Compound; System; Functional; Remark; Result
Mo atom dissolved interstitially in amorphous Al2O3; charge: +3, configurational average over supercells; PBEsol on r2SCAN geometries; "not checked against measurements; a learned potential made the glass; a lower path may be missing"; activation barrier for moving 10 Å from the ground-state site 4.53 eV
ruthenium–cesium neutral-atom pair in isolation; lowest-energy state found, classical scattering from the repulsive branch, Cs incident on Ru at rest, as a function of laboratory energy; scalar-relativistic r2SCAN; not checked against measurements; "nuclear stopping power per unit atomic number density at 231 eV 611 eV Å²; nuclear stopping power per unit atomic number density at 694 eV 1200 eV Å²; nuclear stopping power per unit atomic number density at 2315 eV 2250 eV Å²; nuclear stopping power per unit atomic number density at 6945 eV 3670 eV Å²"
a shorted capacitor of wurtzite Al0.67Sc0.33N (0001) between SrO-ended SrMoO3(001) electrodes; 8 cation planes thick, ordered alloy with zigzag chains of the rarer cation, cubic perovskite SrMoO3 strained to fit the film, abrupt single-domain model; TASK on r2SCAN+rVV10 geometries; "the same calculation in HSE06 missed its lab check; an electrode reconstructed; sensitive to spin; carriers spilled into the film in r2SCAN+rVV10, so barriers and fields reflect a pinned band edge, not the interface"; "φBn at the interface where P points from the electrode into the film 2.41 eV; electron Schottky barrier height with polarization pointing toward the interface -0.77 eV; depth of the valence-band maximum below the electrode Fermi level (P away from the interface) 0.50 eV; hole Schottky barrier height with polarization pointing toward the interface 3.68 eV"
gas-phase dissociative electron attachment e⁻ + Ru(allyl)Br(CO) → Ru(allyl)(CO) + Br⁻; -; PBE0-D3(BJ)//ωB97X-D3(BJ); not checked against measurements; thermodynamic energy threshold E_thr at 0 K 0.21 eV
H diffusion toward the bulk at the Pt(111) surface; the most weakly bound atom of an adsorbed layer of 14.8 H atoms/nm² (7 per cell), with the others left on the surface, from its most stable site up to 2.15 Å deep to that 2.15 to 4.3 Å deep, no tunneling; rev-vdW-DF2 + harmonic transition-state theory; not checked against measurements; "log10 of the rate coefficient in 1/s at 200 °C 10.2; log10 of the rate coefficient in 1/s at 300 °C 10.6; log10 of the rate coefficient in 1/s at 400 °C 11.0"
β-SiC; B substitutional on C (B_C), 3C polytype, charge +1, spin 1, about C3v symmetry, nucleus: C with 4 Si at 1.86 to 1.89 Å, 3.17 Å from the atom with the most spin, mean of 3 alike; HSE06; the ground state is unsure; "smallest-magnitude principal value of the ¹³C hyperfine tensor -0.93 MHz; A(¹³C) principal value (second largest in magnitude) -1.02 MHz; largest-magnitude principal component of the carbon-13 HFC tensor 4.43 MHz; core polarisation term of the ¹³C isotropic HFCC -1.83 MHz"
amorphous In-Ga-Zn oxide (In:Ga:Zn = 4:2:3); "O atom (neighbours Ga at 1.93 Å (which has 3 O), Ga at 1.96 Å (4 O), Zn at 1.99 Å (4 O), In at 2.26 Å (5 O); 2.81 Å from the defect) at an O vacancy holding one H (charge +1; as H on metal; the missing O was bonded to 1 In, 1 Ga and 2 Zn; nearest metals Ga at 1.7 Å, Zn at 2.1 Å, In at 2.5 Å, Zn at 2.8 Å and Zn at 3.5 Å)"; LAK on r2SCAN geometries; "such values missed their lab check; a learned potential made the glass"; "electric quadrupole coupling constant C_Q of the O-17 nucleus 3.86 MHz; asymmetry parameter of the nuclear quadrupole interaction 0.71"
bare RuAl(110); F atom (bonded to 2 Al of the surface) of reacted SF6 (split into F3S (on Ru), 2 × F (on Al and Ru) and F (on Al)), coverage 1.00 per nm²; RPBE ΔSCF on r2SCAN+rVV10 geometries; "its lab check passed, but had no case like this; other products may be lower"; F 1s core-electron binding energy (CEBE) from EF on a scale anchored to one measured line 684.70 eV
B1 MgO; C substitutional on O (C_O), best-case growth conditions for incorporation, μ_C = 0 eV and μ_O = -5.95 eV with the elemental standard states as zero; r2SCAN with HSE06 band edges; not checked against measurements; "formation energy E_f of the defect with charge +2 for a Fermi level at the top of the valence band 0.53 eV; formation energy E_f of the defect with charge +1 for a Fermi level at the top of the valence band 1.48 eV; formation energy E_f of the defect with charge 0 for a Fermi level at the top of the valence band 4.11 eV; formation energy E_f of the defect with charge -1 for a Fermi level at the top of the valence band 8.00 eV; formation energy E_f of the defect with charge -2 for a Fermi level at the top of the valence band 13.12 eV; formation energy (EF = Eg/2) 4.11 eV"
interstitial H near the a-Al2O3/a-InGa3Zn2O8 interface; site in a-InGa3Zn2O8 at 4.0 Å from interface no. 1, bound to 1 O in the +1 state and to 1 Ga plus 1 Zn in the -1 state; HSE06; "one site in one model; one charge is only metastable; the glass itself may hold the carrier; includes a wider rearrangement of the stack; this method missed its lab check; includes rebonding"; ΔQ (+1/-1) 15.1 amu^½ Å
amorphous SiO2 with 4.1 OH per nm²; "bis(cyclopentadienyl)dimethylhafnium adsorbed on a full inhibitor layer of trimethoxy(propyl)silane (bound by Si(nPr)(OMe)3 + H* → SiC5H13O2* + CH4O; 2.8 per nm²), less one molecule per cell,, 1.45 nm² cell"; ωB97M-V//r2SCAN+rVV10; "not checked against measurements; one patch of a glass that a learned potential made; the slab has a lower form"; energy change on adsorption of the intact molecule (negative if bound) -0.89 eV
one scandium atom on an unsupported 1H-WS2 monolayer with two neighbouring columns of sulfur removed; at the saddle point for penetration through the sheet; r2SCAN+rVV10; the spin state depends on the k-mesh; "Hirshfeld spin moment of Sc 0.33 μB; total magnetization 1 μB"